Calculated properties

| Formula | Space group | Method | Result |
|---|---|---|---|
| Ge2 Ir1 Zn1 | Cmcm | r2SCAN | mean Bader atomic volume of iridium 20.2 Å³; mean Bader atomic volume of zinc 13.0 Å³; mean Bader atomic volume of germanium 15.5 Å³ |
| Cl6 Cr1 Cs1 Y1 | C2 | r2SCAN+U+rVV10 | avg. Bader charge (Cs) 0.90 e; avg. Bader charge (Y) 2.18 e; avg. Bader charge (Cr) 1.39 e; avg. Bader charge (Cl) -0.75 e |